First-principles data

[r²SCAN+rVV10] FrNdSe2 (R-3m): electron effective mass in the ab plane = 0.44 mₑ, me*[001] = 0.59 mₑ
[r²SCAN] ScSi4B18C (C2/m): electron m* at 21° relative to the a–b plane normal = 0.75 mₑ, effective electron mass in the b direction = 0.77 mₑ, conduction-band effective mass at 7° from [10−1] = 1.1 mₑ
[r²SCAN+rVV10] C14H16N2OS (P21): effective electron mass in the b direction = 8.2 mₑ
[r²SCAN] Li3Ca2US6 (C2/m): me*[100] = 4.3 mₑ, effective electron mass in the b direction = 5.2 mₑ